DFT results

Within r2SCAN meta-GGA, a self-localized hole in cubic silver(I) oxide in Pn-3m (remark: no self-trapped carrier was found) is found to have a self-trapping energy EST of 0.00 eV.

Within r2SCAN with HSE06 band edges, a C-for-As substitution (C_As) in Ti2Ir2BiAs in Pm (Wyckoff position 1a (0.99, 0, 0.51)) (remark: further charges may be stable) is found to have an E(0/−) - E_VBM of 0.31 eV and an E_CBM - E(0/−) of 0.93 eV.

Within r2SCAN with HSE06 band edges, a N-for-O substitution (N_O) in Sr3Ge2B6O16 in P-1 (Wyckoff position 2i (0.29, 0.96, 0.69), at the chemical potential limit that most favours the defect) is found to have a formation energy (EF = Eg/2) of 2.16 eV.

Within r2SCAN meta-GGA, the (010) surface of Rb2LiLa(BO3)2 in P21/c (ending in 2 O over B) is found to have a surface energy γ of 0.99 J m-2.

A H interstitial defect (H_i) in InSiSe3 in C2/m was studied in r2SCAN+rVV10 with HSE06 band edges, where its E(+/−) - E_VBM equals 0.65 eV and its E_CBM - E(+/−) equals 0.61 eV.

ScAgAu3(001) in Cm (terminated by Ag over Au) was studied in r2SCAN meta-GGA, where its electron work function equals 4.33 eV.

CaCu2F9(01-12) in P321 (terminated by CuF2 over F, from the bulk band edges) was studied in r2SCAN meta-GGA (remark: The electron affinity lies outside the usual range, so it may be wrong), where its ionization energy equals 9.29 eV.

MnGa12(110) in Im-3m (terminated by half a layer of Ga over 4 Ga) was studied in r2SCAN meta-GGA, where its μ_loc (topmost Mn atoms) equals 3.33 μ_B.

Within HSE06 hybrid DFT, a N–S defect pair (N_i–S_O) in monoclinic hafnia in P21/c (remark: S_O–N_i(+6) may not be converged; S_O–N_i(+5) can rearrange into a lower defect; S_O–N_i(+5) may not be converged; S_O–N_i can rearrange into a lower defect; a level of S_O–N_i may be missing) is found to have an E(6+/5+) - E_VBM of 0.78 eV and an E_CBM - E(6+/5+) of 4.91 eV.

A neutral Ti vacancy (V_Ti) in Ba3Ti2O7 in Fmm2 (at the Ti-rich extreme) was studied in r2SCAN meta-GGA, where its energy of formation equals 13.35 eV.

Within r2SCAN meta-GGA, a C–Be defect pair (C_As–Be_Ga) in cubic gallium arsenide is found to have a lowest energy found relative to the nearest-neighbour configuration for defects 4.7 Å apart in charge state -2 of -0.27 eV.

Within r2SCAN meta-GGA, V3Cr3Ga2(01-12) in R32 (terminated by half a layer of Ga over VCr) is found to have a surface energy γ of 2.35 J m-2.

A Ni-for-Sn substitution (Ni_Sn) in kesterite AgCuZnSnSe4 (in the growth regime where the defect forms most readily) was studied in r2SCAN+rVV10 with HSE06 band edges (remark: further charges may be stable), where its formation energy at the VBM for charge state 0 equals 1.25 eV, its formation energy at the VBM for charge state -1 equals 1.56 eV and its formation energy at the VBM for charge state -2 equals 2.56 eV.

Within r2SCAN meta-GGA, Ga on Zr's site next to Ti on Zr's site in monoclinic ZrO2 in P21/c is found to have a lowest energy found relative to the nearest-neighbour configuration for defects 4.56 Å apart in charge state -1 of 0.10 eV.

chromyl fluoride(10-1) in P21/c (terminated by O over F) was studied in r2SCAN+rVV10, where its surface energy γ equals 0.16 J m-2.

Within r2SCAN+rVV10 with HSE06 band edges, a S vacancy (V_S) in PdGeSeS2 in C2/m (Wyckoff position 4i (0.13, 0, 0.96), at the chemical potential limit that most favours the defect) is found to have a formation energy at the VBM for charge state +2 of 0.92 eV, a formation energy at the VBM for charge state +1 of 1.86 eV, a formation energy at the VBM for charge state 0 of 1.77 eV, a formation energy at the VBM for charge state -1 of 3.06 eV and a formation energy at the VBM for charge state -2 of 4.81 eV.

Sr2Au3GaAl4(001) in P-4m2 (terminated by Al over AuGa) was studied in r2SCAN meta-GGA, where its electron work function equals 4.05 eV.

Sr vacancy in SrCaSn in Pnma (in the growth that favours it most) was studied in r2SCAN with HSE06 band edges, where its formation energy (EF = Eg/2) equals 1.53 eV.

TiNbC2(10-11) in R-3m (terminated by half a layer of Ti over C) was studied in r2SCAN meta-GGA, where its surface energy γ equals 3.07 J m-2.

Within HSE06 hybrid DFT, a random substitutional alloy of Lu0.75Sc0.25VO4 in I41/amd is found to have a theoretical electronic band gap of 4.38 eV.

A Li–Zr defect pair (Li_i–Zr_Si) in quartz (silica) in P3221 was studied in HSE06 hybrid DFT (remark: the host may rearrange around Zr_Si–Li_i(-1); the host may rearrange around Li_i(-1)), where its binding energy (Zr_Si⁰ + Li_i⁻ ⇌ (Zr_Si-Li_i)⁻, positive means attraction) equals 1.19 eV.

Ba2NiTeO6(10-14) in R-3m (terminated by half a layer of Ba over O) was studied in r2SCAN+U, where its μ_loc (topmost Ni atoms) equals 1.53 μ_B.

A S self-interstitial (S_i) in BaTeS3 in Pnma was studied in r2SCAN+rVV10 with HSE06 band edges (remark: further charges may be stable), where its emission bandwidth at 300 K for electron capture by a center of charge +2 equals 0.58 eV.

Within HSE06 hybrid DFT, P on In's site in ZnInGaO4 in R3m (remark: further charges may be stable) is found to have an E(2+/+) - E_VBM of 2.92 eV, an E_CBM - E(2+/+) of 0.11 eV, an E(+/0) - E_VBM of 3.00 eV and an E_CBM - E(+/0) of 0.03 eV.

Within HSE06 hybrid DFT, a H interstitial defect (H_i) in SrMgP3O2N5 in P21/c is found to have an E(+/−) - E_VBM of 3.16 eV and an E_CBM - E(+/−) of 2.45 eV.

A Be-for-B substitution (Be_B) in triclinic magnesium pyroborate (Wyck. 2i, x/a = 0.16, y/b = 0.12, z/c = 0.83) was studied in HSE06 hybrid DFT (remark: further charges may be stable), where its E(+/0) - E_VBM equals 0.69 eV, its E_CBM - E(+/0) equals 6.48 eV, its E(0/−) - E_VBM equals 1.27 eV and its E_CBM - E(0/−) equals 5.91 eV.

Within HSE06 hybrid DFT, a vacancy–vacancy defect pair (V_W–V_S) in tungstenite (tungsten disulfide) in P63/mmc is found to have a binding energy (V_S⁰ + V_W⁰ ⇌ (V_S-V_W)⁰, positive means attraction) of 2.24 eV and a binding energy (V_S⁰ + V_W²⁻ ⇌ (V_S-V_W)²⁻, positive means attraction) of 1.98 eV.

Within HSE06 hybrid DFT, the (0001) surface of Ga2Al4O9 in P-3c1 (ending in Ga over 3 O, from the bulk band edges) is found to have a CBM depth below vacuum of 0.73 eV.

Ga on Hf's site next to Y on Zr's site in HfZrO4 in Pc (an ordered alloy) was studied in PBE0 (remark: the host may rearrange around Ga_Hf–Y_Zr(+2); the host may rearrange around Ga_Hf(+1); the host may rearrange around Y_Zr(+1)), where its binding energy (Ga_Hf⁺ + Y_Zr⁺ ⇌ (Ga_Hf-Y_Zr)²⁺, positive means attraction) equals 1.19 eV.

A neutral Mn vacancy in CaMn7O12 in Im-3 (site 8c at 0.25 0.25 0.25, Mn-rich) was studied in r2SCAN+U, where its energy of formation equals 4.88 eV.

Within HSE06 hybrid DFT, a N-for-S substitution (N_S) in Tb2Ti2O5S2 in I4/mmm (remark: 4f levels left out) is found to have an E(3+/2+) - E_VBM of 0.50 eV and an E_CBM - E(3+/2+) of 1.39 eV.

Within r2SCAN+U, the (11-1) surface of Ca2NbMoO6 in C2/m (ending in CaO over CaO and, on the other side, ending in O over NbMoO2) is found to have an averaged surface energy E_surf of 1.33 J m-2, an ESS − EV (filled surface states) of 0.45 eV, an energy of the lowest unoccupied surface state below the CBM of 0.11 eV and a mean tensile surface stress averaged over in-plane directions of 0.4 N/m.